Simulation summary

compound	symmetry	theory	result
Na3ErV2O8	P21/c	r2SCAN	volumetric mass density 4.10 g/cm3; formation energy with respect to competing phases -9 meV per atom
monoclinic La₄Sc₄BO₁₀	C2/m	r2SCAN	volumetric mass density 5.55 g/cm3; E_coh per atom 6.73 eV per atom
tetragonal LaZnSbO	P4/nmm	r2SCAN	volumetric mass density 6.62 g/cm3; formation energy with respect to competing phases -70 meV per atom; E_coh per atom 4.64 eV per atom
PaVO5	C2/c	r2SCAN	volumetric mass density 5.04 g/cm3; formation energy with respect to competing phases -15 meV per atom; E_coh per atom 6.78 eV per atom
hexagonal Hf₄Zr₆Ga₃Sb₃	P6̄2m	PBEsol	volumetric mass density 9.31 g/cm3; formation energy with respect to competing phases 38 meV per atom; electronic DOS g(E_F) 0.49 per eV per atom
ZrCuGa2	P4/mmm	r2SCAN	volumetric mass density 7.64 g/cm3; formation energy with respect to competing phases 23 meV per atom; E_coh per atom 4.29 eV per atom; electronic DOS g(E_F) 0.32 per eV per atom
tetragonal Ta₃Mo₃N₄	P4mm	r2SCAN	volumetric mass density 12.72 g/cm3; formation energy with respect to competing phases 62 meV per atom; E_coh per atom 6.85 eV per atom; electronic DOS g(E_F) 0.30 per eV per atom
Li3CeBi2	P-3m1	r2SCAN+rVV10	volumetric mass density 6.72 g/cm3; formation energy with respect to competing phases -36 meV per atom; E_coh per atom 3.21 eV per atom
monoclinic Ta₂NiS₆	C2/m	r2SCAN+rVV10	volumetric mass density 5.94 g/cm3; formation energy with respect to competing phases -6 meV per atom; E_coh per atom 5.43 eV per atom; electronic DOS g(E_F) 0.13 per eV per atom
monoclinic ZrV₁₅P₆₄	C2	r2SCAN	volumetric mass density 3.52 g/cm3; formation energy with respect to competing phases 17 meV per atom; E_coh per atom 4.10 eV per atom
YVO3	Pnma	r2SCAN+U	volumetric mass density 5.56 g/cm3
tetragonal BaTe₂S	P4̄2₁m	r2SCAN+rVV10	volumetric mass density 5.33 g/cm3; formation energy with respect to competing phases 198 meV per atom; E_coh per atom 3.58 eV per atom